DFT results

With mBJ, we obtain for Ge substituting for Ga in GaAlO3 (R32) (12.5% Ge) a M_tot per cell of 1 μB and a maximum atom-resolved spin moment of 0.459 μB. Calculations on a neutral vacancy on the selenium sublattice (next to 3 Hf) in HfSn2S4Se2 (P3m1) (simulation box of 36 atoms) with GGA-PBE (remark: doubtful: the moment doesn't fit the electron count, so bands are partly filled on this k-mesh) yield a M_tot per cell of 0.666 μB and a maximum atom-resolved spin moment of 0.216 μB. With PBE+rVV10L, we obtain for V substituting for Nb in NbWS4 (P-6m2) (1 in 4) (remark: doubtful) a M_tot per cell of 1.643 μB. Calculations on a neutral vacancy on the scandium sublattice (site 2 of 2) in Sc2In2AlN5 (Imm2) (simulation box of 30 atoms) with GGA-PBE (remark: doubtful: the moment doesn't fit the electron count, so bands are partly filled on this k-mesh) yield a M_tot per cell of 2.728 μB and a maximum atom-resolved spin moment of 0.390 μB.